Computed values

compound, symmetry, functional, remark, Fröhlich α for holes, electron polaron coupling constant α
Li7VN4, P42/nmc, r2SCAN, -, 2.0, 2.4
Sr6YAl(BO3)6, R-3, r2SCAN, -, 15, 2.8
Ba(PF6)F, P-1, r2SCAN, -, 22, 5.8
MgTa2O6 (magnesium tantalate), P4_2/mnm, r2SCAN, -, 3.1, 3.1
Mg6TiO8, Fm-3m, r2SCAN, -, 6.5, 5.8
Ba3SbP, P2_1/c, r2SCAN, -, 3.3, 1.7
ordered Ga0.5Al0.5N, P3m1, r2SCAN, -, 1.4, 0.56
chalcopyrite zinc tin phosphide, I-42d, r2SCAN, -, 0.20, 0.096
SnSe, P21/m, r2SCAN, "The slope is steeper than 3 meV/K, far beyond any that we have tested, so it's doubtful; By 300 K the gap moves by over half of itself, which is too much for a theory of second order", 0.36, 0.53
AgCuGa2Se4, I-4, r2SCAN, -, 0.38, 0.16
SrAl2S4 (strontium thioaluminate), Cccm, r2SCAN, -, 2.6, 2.2
Pb7SnTe8, Fm-3m, r2SCAN, -, 0.32, 0.45